Calculated properties

bare tetragonal SrTiO3(001), SrO-ended, ordered monolayer of the thiol C12H26S (R-SH → RS* + H*, R = dodecyl, H* on a surface anion), surface density 3.3 molecules per nm², 1 in each cell by optB88-vdW on rev-vdW-DF2 geometries (remark: this kind of calculation missed its lab check; such changes were mostly too negative) -> WF shift vs. uncoated substrate (flat-band vacuum-level step) 2.44 eV
HfZrO4 in Cmmm, Mn on Zr's site by r²SCAN with HSE06 band edges (remark: this method missed its lab check on levels) -> E_ZPL (electron capture, initial charge 0) 2.95 eV, Franck-Condon shift d_FC for capture of an electron by a center of charge 0 1.14 eV, avg. phonon energy (e⁻ capture at q = 0) 73 meV, Huang–Rhys factor (lower bound) for electron capture in the 0 charge state 15.5, classical energy barrier to non-radiative electron capture by the defect in charge state 0 0.71 eV, photoluminescence linewidth at 300 K for recombination of a conduction-band electron with the defect in charge state 0 0.72 eV
Al1 Sc1 in Pm-3m, cubic, vacancy-mediated migration of W, Al-site substitutional–vacancy pair, vacancy also on the Al site by optB86b-vdW on r²SCAN geometries (remark: not checked against measurements; the whole cell distorts, so it may depend on the cell's size; an upper bound; activation energies built on it missed their lab check) -> migration energy for three-dimensional diffusion 2.81 eV, maximum saddle-point energy of the dopant-moving jumps, with the lowest dopant–vacancy pair as zero 2.62 eV
the reaction Ni(iPr-dad)* → Ni* + iPr-dad* on Ni/Si-terminated NiSi(010) (axes b < a < c), iPr-dad: 1,4-diisopropyl-1,4-diazabutadiene by r²SCAN+rVV10//rev-vdW-DF2 (remark: the same calculation in rev-vdW-DF2 missed its lab check; the surface itself rearranges) -> E_a from the adsorbed reactant 0.56 eV
amorphous indium-zinc oxide (1:5 In:Zn), O atom (bonded to 2 In and 2 Zn at 1.97 to 2.22 Å), undefected host, quenched structure no. 3 by r²SCAN (remark: such values missed their lab check; a learned potential made the glass) -> ¹⁷O quadrupole coupling constant (C_Q) 3.21 MHz, η_Q 0.46
V_N–H complex near the Al2O3/GaN(0001) interface, 4.1 Å from the Al2O3/Ga-face GaN(0001) interface (interface 1), on the GaN side by HSE06 (remark: one site in one model; not checked against measurements) -> binding energy (positive if bound) relative to interstitial H 5.1 Å into the GaN, Fermi level at the CBM of GaN 1.60 eV
adsorbate-free Al(111) surface, ordered monolayer of the carboxylic acid C12H22O2 (R-COOH → RCOO* + ½ H2, R = undec-10-enyl), surface density 4.84 molecules per nm², 1 in each cell by optB88-vdW on rev-vdW-DF2 geometries (remark: not checked against measurements; noisy by about 0.05 eV) -> φ (uncoated substrate) 4.26 eV
added K atom in a-W64B20N16, inserted into the largest voids, then relaxed, average over sites by r²SCAN (remark: not checked against measurements; a learned potential made the glass) -> solution energy with respect to elemental bulk K 4.39 eV
interstitial O near the interface of amorphous HfO2 on amorphous InGaZn4O7, 1.0 Å into the amorphous InGaZn4O7 from interface 2, bonded to 2 O at charge +2, bonded to 2 Hf + 1 Zn at charge -2 by HSE06 (remark: one site in one model; the glass itself may hold the carrier; includes a wider rearrangement of the stack; the defect moves or rebonds away from this site; not converged with the cell's size; its depth differs with its charge; this method missed its lab check) -> thermodynamic charge-state transition energy (0/-2) measured from the valence band top of amorphous InGaZn4O7 2.05 eV, depth of the (0/-2) defect level below the conduction band edge of amorphous InGaZn4O7 0.42 eV, thermodynamic charge-state transition energy (0/-2) measured from the valence band top of amorphous HfO2 2.07 eV, depth of the (0/-2) defect level below the conduction band edge of amorphous HfO2 3.48 eV
zincblende zinc selenide in F-43m, cubic, Li–Li complex (LiZn–LiZn), charge 0, Cs symmetry, local vibrational mode: the 3rd highest of 4 by HSE06 at r²SCAN's lattice -> vibrational wavenumber in the harmonic approximation using a cell with 64 sites and a single k point 426 cm^-1
w-aluminum nitride, Si–vacancy complex (SiAl–VN), net spin moment: 0 μB for charge 0, 1 μB for charge -1 by DD-r²SCAN -> (0/-) charge transition level above the VBM 5.24 eV, (0/-) charge transition level below the CBM 1.41 eV
HCl-mediated Ga–N bond scission in the GaN model cluster GaCl2(H2O)-NHGa(OH)2(H2O) in water, 3 extra explicit H2O, [preassociated etchant] = 1 M, via initial coordination of the entering group to the metal by r²SCAN-D4/SMD//B3LYP-D4 (remark: this method missed its lab check; the change with temperature is unreliable; the metal has fewer neighbors than in many solids, so may react far more easily than its film; the metal may hold too few waters; ωB97M-V's barriers on metals are below measured ones; forms with a further bridge, which can be much lower, were left out) -> lg(k/s⁻¹) per bond from Eyring theory at 80 °C and c(preassociated etchant) = 1 mol/L 3.0
amorphous InGaZnO4 (cooled at 3 K/ps), In atom (with a share of the trapped electrons; neighbours O at 2.18, 2.29, 2.35 and 2.51 Å; nearest metal Zn at 2.63 Å; 2.6 Å from the defect) at interstitial H (charge -1; as a hydroxyl; nearest metals Zn at 2.5 Å, In at 2.5 Å, Zn at 2.5 Å, In at 2.6 Å and Zn at 2.6 Å) by r²SCAN (remark: a learned potential made the glass; it may ionize in a larger cell; metals trap two of the electrons, and in HSE06 such forms are almost never as stable as charge +1; includes a lasting rearrangement of the glass) -> additional s electron count in the atom's sphere compared with its defect-free value 0.26
a-InGaZnO (In:Ga:Zn = 1:4:1), Ga atom (bonded to 4 O; 3.39 Å from the defect) at an O vacancy holding one H (charge -1; as H on metal; the missing O was bonded to 1 In and 2 Ga; nearest metals Ga at 1.8 Å, Ga at 2.0 Å, In at 2.5 Å, Zn at 3.3 Å and Ga at 3.4 Å) by r²SCAN (remark: such values missed their lab check; a learned potential made the glass; it may ionize in a larger cell; metals trap two of the electrons, and in HSE06 such forms are almost never as stable as charge +1) -> ⁷¹Ga quadrupole coupling constant (C_Q) 27.2 MHz, η_Q 0.56
amorphous In-Ga oxide (In:Ga = 1:2), interstitial H (charge 0; as H on metal; nearest metals Ga at 2.0 Å, Ga at 2.7 Å, Ga at 2.8 Å, Ga at 3.0 Å and Ga at 3.1 Å) by HSE06 (remark: not checked against measurements; a learned potential made the glass) -> energy relative to the mean of the two neighbouring charge states, positive if this form is never stable, counting only the hydride at -1 2.00 eV
wurtzite GaN in P63mc, Be on Ga's site next to a vacancy of Ga, net spin 2 μB at charge -2 and 1 μB at charge -3 by DD-r²SCAN (remark: the pair isn't bound at some charges; such values missed their lab check) -> Franck–Condon energy E_FC in final charge state -2, from the ground-state geometry of initial charge state -3 0.60 eV, Huang–Rhys factor on the q = -2 potential energy surface, starting from the q = -3 structure 14, effective phonon energy at charge -2, -2/-3 configuration coordinate 37 meV, Franck–Condon energy E_FC in final charge state -3, from the ground-state geometry of initial charge state -2 0.67 eV, Huang–Rhys factor on the q = -3 potential energy surface, starting from the q = -2 structure 14, effective phonon energy at charge -3, -2/-3 configuration coordinate 41 meV
N2O* decomposition to NO* and N* on the (110) face of molybdenum carrying 2.3 acetylacetonate groups per square nanometer, 1.75 nm² cell, acac: acetylacetonate by harmonic transition-state theory on rev-vdW-DF2 (remark: this method missed its lab check on clean surfaces' barriers; the layer has a lower arrangement that the search missed; the barrier may be too high, as the path starts above the reactants' lowest state; the layer rearranges into a higher form than its reference, and a lower one may exist) -> 300 °C reverse rate constant per site at unit coverages, log10(k/s⁻¹) -10.5, base-10 logarithm of the reaction probability per incident gas molecule at 300 °C, if not blocked by the layer 0.0
Ge(111) surface with each topmost Ge atom bonded to one H atom, etch step (*Ge)SiCl3 + H2O(g) → *GeH + SiCl3(OH)(g) (H2O breaking the last Si-Ge back bond), periodic slab with a lateral area of 1.25 nm² by HSE06-D3(BJ)//r²SCAN+rVV10 (remark: not checked against measurements) -> reactant adsorption energy (negative if bound) -0.19 eV, reaction energy from separated reactants to separated products -0.13 eV, reaction energy before product desorption (relative to isolated reactants) -0.54 eV, desorption energy of the gas-phase product 0.41 eV
INT3 species formed when aqueous H3PO4 cleaves the Ti-O bond of the TiO2 cluster model Ti(OH)F2-OTi(OH)3, 3 further explicit waters, etchant at 1 mol/L, a path on which the metal first binds the new group; at this point: with the bond whole and a new group other than water on the metal by ωB97M-V/SMD//B3LYP-D4 -> Wiberg index of the scissile Ti–O bond to the leaving group 0.42, intrinsic atomic orbital partial charge on the central titanium atom 1.58 e, net atomic charge of the leaving O from IAO population analysis -0.79 e
uncovered (-111) face of HfO2 in the monoclinic phase, one impact of a neutral 25 eV O atom, incidence along the normal, b = 1.69 Å to O at the top and b = 0.10 Å to Hf at depth 0.9 Å below the top, aimed 0.1 Å from the highest Hf atom, slab at 0 K, when the force on the projectile is greatest by r²SCAN+rVV10 on r²SCAN geometries (remark: not checked against measurements; one trajectory, not a mean) -> potential energy V (zero for the slab at rest with the projectile far away) 22.38 eV
Si(110) with an overlayer of SiO2, O atom (bonded to 2 Si at 1.61 to 1.62 Å with an angle of 126°; 2.0 Å from the defect's centre; 5.3 Å into the amorphous SiO2 from the interface) at a Si dangling bond (backed by three O) with added F (charge 0; 4.6 Å into the amorphous SiO2 from the interface) in a stack by HSE06 ΔSCF (remark: atoms' shifts narrowly missed their lab check; one small model of the interface) -> O 1s chemical shift relative to the same atom in the absence of the defect 0.31 eV
amorphous gallium-zinc oxide (1:1 Ga:Zn), H atom (of a hydroxyl; nearest O at 0.970 and 2.42 Å; its O has Ga at 1.88 Å (which has 5 O), Zn at 2.12 Å (4 O)) at interstitial H (charge +1; as a hydroxyl; nearest metals Ga at 2.4 Å, Zn at 2.7 Å, Ga at 2.8 Å, Zn at 2.8 Å and Ga at 3.4 Å) by LAK on r²SCAN geometries (remark: such values missed their lab check, which had only other elements; a learned potential made the glass) -> ²H C_Q 0.286 MHz, η_Q 0.06
aluminum antimonide (AlSb) in F-43m, cubic, Si at an interstitial site (Si_i), defect charge +2, concentration 1e20 cm⁻³, carrier-phonon scattering not included by PBEsol (partly with r²SCAN force constants) + T-matrix and Boltzmann transport (remark: the same calculation in r2SCAN missed its lab check on dopants that give free carriers; the defect's scattering is probably a little low) -> κ_L reduction at 300 K 42 %, thermal resistivity increment ΔW (300 K) 18 m K/kW
added Ir atom in a-Y2O3, charge state +1, averaged over cells by r²SCAN (remark: a learned potential made the glass) -> Bader charge of Ir at the transition state of migration 0.34 e, M_tot at the migration TS 0.0 μB, distance from Ir to its nearest atom at the transition state of migration 2.07 angstrom, deformation energy of the glass at the diffusion transition state 3.17 eV